Calculated properties

We ran HSE06 hybrid DFT on a pair made of interstitial hydrogen and zinc at the aluminum position in wurtzite AlN [P63mc] (charge +1, spin 1/2, about Cs symmetry, nucleus: Al with 4 N at 1.88 to 1.90 Å, 4.94 Å from the atom with the most spin, mean of 2 alike) (remark: rough, as it's sensitive to the k-mesh; the isotropic part lacks core polarization) and found that its principal ²⁷Al hyperfine coupling of smallest magnitude is -2.95 MHz, its intermediate-magnitude principal value of the ²⁷Al hyperfine tensor is -7.90 MHz and its principal ²⁷Al hyperfine coupling of largest magnitude is -8.05 MHz.

When a pair made of selenium at the phosphorus position and magnesium at the indium position in ZB InP (charge 0, atom: In with 3 P at 2.54 Å and 1 Se at 2.70 Å, 2.7 Å from the defect) is calculated with r²SCAN ΔSCF (remark: such values missed their lab check, which had only other elements; one k-point can split like atoms by about 0.3 eV), the In 3d core-electron binding energy shift (ΔCEBE) relative to the pristine lattice is 0.31 eV, the initial-state In 3d binding-energy shift with respect to the pristine crystal is 0.27 eV and the ΔEB(In 3d) due to final-state effects (vs. the pristine host) is 0.04 eV.

We ran r²SCAN on HSE06 geometries on a pair made of boron at the carbon position and aluminum at the silicon position in 3C-SiC [F-43m] (3C polytype, charge -1, spin 1/2, about C3v symmetry, nucleus: B with 3 Si at 1.91 Å and 1 Al at 2.13 Å, part of the defect and with the most spin) (remark: in a test radical the isotropic part was over 25% off the all-electron value) and found that its isotropic hyperfine parameter a for ¹¹B is 43.1 MHz and its axial part b of the boron-11 hyperfine tensor (where A∥ = a + 2b) is 31.9 MHz.

When Si3H8 adsorbed on Si-terminated TaSi2(10-12) precovered with 3.9 N(CH3)2 per nm² (1.53 nm² cell) is calculated with r²SCAN+rVV10//rev-vdW-DF2 (remark: the same calculation in rev-vdW-DF2 missed its lab check on clean surfaces; an adsorbed state may be short-lived; it may split as it lands; it binds differently on the clean surface), the adsorption energy relative to that on the clean surface (positive = destabilized) is 0.78 eV.

We ran a mean-field microkinetic model on rev-vdW-DF2 (worse than guessing on published processes) on Mo deposition on an Mo(111) substrate by thermal ALD with sequential exposures to Mo(C6H6)2 and then CH3OH (doses: 10 Pa for 2 s then 100 Pa for 10 s, with 5 s purges) (remark: this model missed its lab check; the model has no sink for the precursor's carbon, so any that stays limits growth; no growth of Mo, with solid C favoured; that may be false, as this functional puts deposition too far uphill) and found that its net areal density of Mo atoms added per cycle at 100 °C is 0.00 atoms/nm², its net areal density of Mo atoms added per cycle at 200 °C is 0.00 atoms/nm², its net areal density of Mo atoms added per cycle at 300 °C is 0.00 atoms/nm² and its net areal density of Mo atoms added per cycle at 400 °C is 0.00 atoms/nm².

When Rh(C2H4)2(acac)* → Rh(C2H4)2* + acac* on Rh(100) (acac: acetylacetonate) is calculated with harmonic transition-state theory on rev-vdW-DF2 (remark: this method missed its lab check on barriers; DFT didn't follow the whole path), the log10 of the forward rate constant in s⁻¹ at 200 °C is 5.9, the log10 of the forward rate constant in s⁻¹ at 300 °C is 7.3, the log10 of the forward rate constant in s⁻¹ at 400 °C is 8.3, the log10 of the backward rate constant in site⁻¹ s⁻¹ at 300 °C and unit coverages is -0.8 and the log10 of the reactive sticking probability at 300 °C is 0.0.

We ran HSE06-D3(BJ)//r²SCAN+rVV10 on the etch step (*O)SiF3 + HCl(g) + NH3(g) → *OH + NH3(g) + SiClF3(g) (HCl breaking the last Si-O back bond, with NH3 as the proton's relay; once the site has reacted with 1 HF) on α-quartz SiO2(0001) with 9.7 geminal silanols per nm² (1.44 nm² cell) (remark: r2SCAN+rVV10 missed its lab check on barriers; a barrierless path may exist; a higher saddle may lie on the way; the saddle covers only a later part of the step) and found that its ETS (relative to separated reactants) is 0.29 eV.

We ran DD-PBE0 on HSE06 geometries on rhenium at the gallium position in hexagonal GaN (charge +1, spin 1/2, about Cs symmetry, nucleus: N with 1 Re at 1.93 Å and 3 Ga at 1.98 to 2.00 Å, 1.93 Å from the atom with the most spin, mean of 2 alike) (remark: the sign means little, as η is near 1) and found that its e²Qq/h (¹⁴N) is 0.31 MHz.

When GaSb [F-43m] (under uniaxial tension along [211], all other stress components relaxed) is calculated with r2SCAN meta-GGA, the volume change at 15% tensile strain is 9.0 %, the volume change at 17.5% tensile strain is 10.5 %, the volume change at 19.1% tensile strain is 11.7 %, the volume change at 20% tensile strain is 12.4 %, the volume change at 21.2% tensile strain is 13.1 % and the volume change at 22.5% tensile strain is 14.4 %.

When an O vacancy near the interface of amorphous HfO2 on monolayer WSe2 (2.5 Å into the amorphous HfO2 from interface 1, at a site bonded to 3 Hf) is calculated with HSE06+D3(BJ) (remark: one site in one model; the defect moves or rebonds away from this site), the net magnetic moment (spin only) in charge state +2 is 0.00 μ_B and the minimum Hf–Hf distance across the vacancy (q = +2) is 3.34 Å.

We ran LAK on ZrPtGa [P-62m] (remark: not checked against measurements; the lattice has imaginary phonons at 295 K in one or more functionals) and found that its ballistic conductance per unit area across the (0001) plane is 0.528 ×10¹⁵ S/m², its ballistic conductance per unit area across the (10-10) plane is 0.0605 ×10¹⁵ S/m², its ballistic conductance per unit area across the (11-20) plane is 0.0599 ×10¹⁵ S/m², its ballistic conductance per unit area across the (10-11) plane is 0.456 ×10¹⁵ S/m² and its orientation-averaged ballistic conductance per unit area is 0.269 ×10¹⁵ S/m².

We ran RPBE//rev-vdW-DF2 on the reaction Ti(CH3)Cp2* → Ti(CH3)(Cp)* + (Cp)* on Si/Ti-terminated Ti5Si3(0001) (remark: this method puts whole depositions too far uphill; the program warned about an electronic state; an adsorbate's ring lies on the surface, and has nearly left its metal) and found that its ΔE_rxn (species adsorbed separately) is -0.43 eV.

When one Pb atom adsorbed on the (111) face of TiN terminated by NH in place of every atom of the next N plane is calculated with RPBE (remark: the same calculation in r2SCAN+rVV10 missed its lab check on barriers; an idealized termination), the hopping barrier along the easiest diffusion direction is 0.325 eV.

When randomly placed interstitial N atoms in CoSi [P213] (6.2 per 100 lattice sites, begun with parallel moments, atoms at rest, averaged over directions, two spin channels in parallel) is calculated with LDA + Kubo-Greenwood on PBEsol geometries (remark: not checked against measurements; spin mixing could raise it; unreliable and perhaps mostly an artifact, as the method gives even the perfect crystal a sizable resistivity; the host has few or slow carriers, so it may be off severalfold), the ρ0 is 397 micro-ohm cm and the residual resistivity per unit defect concentration is 64 μΩ cm per % of sites.

We ran r²SCAN on HSE06 geometries on a pair made of hafnium at the zirconium position and chlorine at the oxygen position in m-ZrO2 (charge 0, spin 1/2, on the O site with 3 Zr at a mean 2.09 Å, about C1 symmetry, nucleus: Zr with 7 O at 2.06 to 2.29 Å, 5.58 Å from the atom with the most spin) and found that its integrated spin magnetization in the atom's Voronoi volume is 0.006 electrons.

When the transition state of the gas-phase ligand exchange MoO(CH3)3Cl + Al(CH3)3 → MoO(CH3)4 + Al(CH3)2Cl (singlet path) is calculated with ωB97X-D3(BJ), the abs(ν_imag) is 44 cm⁻¹ and the Hirshfeld fragment charge (first reactant) is 0.22 e.

When the reaction TiCpCl3* → TiCpCl2* + Cl* on Si-terminated C54-TiSi2(111) precovered with 8.8 Si per nm² (cell cross-section 1.36 nm^2) is calculated with harmonic transition-state theory on RPBE//rev-vdW-DF2 (remark: may be too fast, as any rise to the separated fragments isn't counted), the log10 of the reactive sticking probability at 300 °C is -14.8.

When the aqueous oxidation of the Si-H bond of Si(SiH3)F2-H (a cluster model of silicon) by H2O2 with NH3 (3 further explicit waters, etchant at 1 mol/L, its parts already together, multistep oxidation) is calculated with DLPNO-CCSD(T)/CBS//B3LYP-D4 plus ωB97M-V/SMD solvation (remark: this method missed its lab check; the change with temperature is unreliable), the base-10 logarithm of the per-bond Eyring rate in s⁻¹ at 80 °C and a pre-associated etchant concentration of 1 mol L⁻¹ is 5.4.

When molybdenum diffusion by exchange with a vacancy in Ta2AlC [P63/mmc] (occupying the Al lattice site, associated with a missing Al atom) is calculated with r2SCAN meta-GGA (remark: not checked against measurements), the Eb(solute–vacancy), with Eb > 0 for attraction is -0.06 eV.

We ran optB88-vdW//rev-vdW-DF2 on H transfer to the surface, BH2OC(CH3)(CHC(CH3)(O))* → BHOC(CH3)(CHC(CH3)(O))* + H*, on Ir(100) (remark: not checked against measurements; a bond is so stretched that an adsorbate may be little more than its pieces; a lower, chelated state may have been missed) and found that its ΔE_rxn (species adsorbed separately) is -0.60 eV.

We ran r2SCAN meta-GGA on an O atom (bonded to 1 Ga and 2 Zn; 1.92 Å from the defect) at interstitial H (charge +1; as a hydroxyl; nearest metals Ga at 2.4 Å, Zn at 2.5 Å, In at 2.6 Å, In at 2.8 Å and Zn at 3.4 Å) in amorphous mixed oxide of indium, gallium and zinc in the atomic proportions 1:4:1 (remark: such values missed their lab check; a learned potential made the glass) and found that its C_Q (e²qQ/h) of ¹⁷O is -2.70 MHz and its EFG asymmetry parameter η is 0.45.

When ruthenium at the germanium position in tetragonal GeO2 (charge 0, spin 1, about D2h symmetry, nucleus: Ge with 6 O at 1.88 to 1.91 Å, 3.44 Å from the atom with the most spin, mean of 4 alike) is calculated with PBEsol on HSE06 geometries, the e²qQ/h of ⁷³Ge is 14.2 MHz and the integrated spin magnetization in the atom's Voronoi volume is 0.000 electrons.

When a Ga atom (with a share of the trapped electrons; neighbours O at 1.94, 2.00, 2.05 and 2.10 Å; nearest metal In at 2.64 Å; 1.66 Å from the defect) at an O vacancy with one H 2.9 Å away (charge -1; as H on metal; the missing O was bonded to 1 In, 1 Ga and 2 Zn; the metals nearest to the vacant site are Ga at 1.7 Å, In at 1.9 Å, Zn at 2.2 Å, Zn at 2.3 Å and In at 3.6 Å) in amorphous mixed oxide of indium, gallium and zinc in the atomic proportions 3:2:1 is calculated with HSE06 on r²SCAN geometries (remark: such values missed their lab check; a learned potential made the glass; it may ionize in a larger cell; metals trap two of the electrons, and in HSE06 such forms are almost never as stable as charge +1), the C_Q(⁷¹Ga) is -12.3 MHz and the EFG asymmetry parameter η is 0.37.

We ran optB86b-vdW on r²SCAN geometries on vanadium diffusion by exchange with a vacancy in IrO2 [P42/mnm] (occupying the Ir lattice site, associated with a missing Ir atom) (remark: not checked against measurements; activation energies built on it missed their lab check) and found that its Em (3D) is 4.84 eV and its highest saddle-point energy for solute jumps, relative to the most stable solute–vacancy pair is 3.61 eV.